DFT results

r²SCAN+rVV10 gives Sb₃AsS₆ in P1̄ a total magnetic moment per atom of 0.00 Bohr magnetons per atom.
r²SCAN predicts that LuSeI in Pmmn has a total magnetic moment per atom of 0.00 Bohr magnetons per atom.
r²SCAN+rVV10 gives Cs₂SrSnI₆ in P4/mmm a total magnetic moment per atom of 0.00 Bohr magnetons per atom.
optB86b-vdW gives PbSnF₈ in Cmmm a total magnetic moment per atom of 0.00 Bohr magnetons per atom.
r²SCAN predicts that LiFeScS₃ in P6₃22 has a total magnetic moment per atom of 0.00 Bohr magnetons per atom.
r²SCAN predicts that SrNiCuGe₂ in I4̄m2 has a total magnetic moment per atom of 0.00 Bohr magnetons per atom.
r²SCAN+U gives CaTi₂O₄ in Cmcm a total magnetic moment per atom of 0.00 Bohr magnetons per atom.
r²SCAN gives KCaPd2H6 in Fm-3m a total magnetic moment per atom of 0.00 Bohr magnetons per atom.
vdW-DF3-opt2 gives AgAu₃S₂ in R3̄m a total magnetic moment per atom of 0.00 Bohr magnetons per atom.
r²SCAN+U predicts that ordered Rb₀.₅K₀.₅MoF₃ in I422 has a total magnetic moment per atom of 0.00 Bohr magnetons per atom.
GGA-PBEsol predicts that YHf₂SbO₈ in P1 has a total magnetic moment per atom of 0.00 Bohr magnetons per atom.
r²SCAN predicts that RbLiCl2 in Cmcm has a total magnetic moment per atom of 0.00 Bohr magnetons per atom.
GGA-PBE gives Tm₂HfO₄Br₂ in Ccce (remark: 4f moments left out) a total magnetic moment per atom of 0.00 Bohr magnetons per atom.
GGA-PBE gives BeF₂ in I4̄ a total magnetic moment per atom of 0.00 Bohr magnetons per atom.
vdW-DF3-opt2 predicts that Bi2CuS3Cl in Cm has a total magnetic moment per atom of 0.00 Bohr magnetons per atom.
r²SCAN+rVV10 predicts that LaCrSe3 in Pnma has a total magnetic moment per atom of 0.00 Bohr magnetons per atom.
r²SCAN predicts that TlYO₃ in R3̄ has a total magnetic moment per atom of 0.00 Bohr magnetons per atom.
GGA-PBE gives Ba₃Gd₂Sc₂O₉ in R32 a total magnetic moment per atom of 0.00 Bohr magnetons per atom.
r²SCAN gives LaHgF₅ in P6̄m2 a total magnetic moment per atom of 0.00 Bohr magnetons per atom.
r²SCAN predicts that Mg(N₃)₂ in I4₁/amd has a total magnetic moment per atom of 0.00 Bohr magnetons per atom.
GGA-PBE predicts that ThIr₂P₂ in P3₁21 has a total magnetic moment per atom of 0.00 Bohr magnetons per atom.
r²SCAN gives CdPtCl₄ in P4̄2c a total magnetic moment per atom of 0.00 Bohr magnetons per atom.
r²SCAN gives Ca₃Lu₂C₇ in I4/mmm a total magnetic moment per atom of 0.00 Bohr magnetons per atom.
r²SCAN predicts that BaGaSiH in P6₃mc has a total magnetic moment per atom of 0.00 Bohr magnetons per atom.